{"compound": "Sr₃Ga₃SbSi₂O₁₄", "space_group": "#150", "system": "substitutional Mn on the Ga site (Mn_Ga)", "method": "r2SCAN with HSE06 band edges", "remark": "further charges may be stable", "unpaired-spin count for q = +2": 2, "unpaired-spin count for q = +1": 3, "unpaired-spin count for q = 0": 4, "unpaired-spin count for q = -1": 5, "unpaired-spin count for q = -3": 5}